Computed values

the reaction CH3C(C)C(C)CH2* → CH2C(C)C(C)CH2* + H* on Al/Ru-terminated RuAl(110)
functional: r2SCAN+rVV10//rev-vdW-DF2
remark: not checked against measurements; the slab's lower magnetic state isn't used
reaction energy relative to isolated adsorbed species, without coadsorbate interactions: -0.29 eV

conversion of adsorbed NH3 to adsorbed NH2 plus adsorbed hydrogen on Ru(10-15) covered beforehand by 0.6 p-cymene per nm², 1.69 nm² cell, cymene: p-cymene
functional: rev-vdW-DF2
remark: not checked against measurements; the search may have missed a lower arrangement of the layer
reaction energy relative to isolated adsorbed species, without coadsorbate interactions: -0.75 eV

the reaction CF3C(O)CO* → CC(CF3)O* + O* on Ir(100)
functional: rev-vdW-DF2
remark: not checked against measurements
reaction energy relative to isolated adsorbed species, without coadsorbate interactions: 0.01 eV

loss of one H atom from adsorbed Hf(NH3)Br2 to the Hf/N-terminated HfN(100) surface, leaving Hf(NH2)Br2* and H*
functional: optB88-vdW//rev-vdW-DF2
remark: this method puts whole depositions too far uphill
reaction energy relative to isolated adsorbed species, without coadsorbate interactions: -1.16 eV

dissociation of adsorbed BHCl2 into adsorbed BHCl and Cl on Rh(100)
functional: r2SCAN+rVV10//rev-vdW-DF2
remark: not checked against measurements
reaction energy relative to isolated adsorbed species, without coadsorbate interactions: -0.71 eV

SiFI3(ads) → SiI3(ads) + F(ads) on hexagonal MoSi2(10-11) (Si termination)
functional: optB88-vdW//rev-vdW-DF2
remark: not checked against measurements; the surface itself rearranges; an adsorbate has partly split
reaction energy relative to isolated adsorbed species, without coadsorbate interactions: -0.80 eV